A-type lanthanum sesquioxide, Ni atom occupying a La lattice site, charge -2, spin 1/2, about C1 symmetry, nucleus: La with 7 O at 2.37 to 2.75 Å, 4.63 Å from the atom with the most spin by HSE06 (remark: hardly checked against measurements for such a metal; the isotropic part lacks core polarization) → isotropic HFCC for lanthanum-139 13.2 MHz, lanthanum-139 axial hyperfine parameter b (with A∥ = a + 2b) 1.89 MHz
Ga at an W site in a-W4N, mean value over the sites sampled by RPBE on r²SCAN geometries (remark: not checked against measurements; a learned potential made the glass; sites were chosen for an easy hop of the host's atom) → solute–vacancy binding energy for an adjacent W vacancy (positive = attraction) 0.27 eV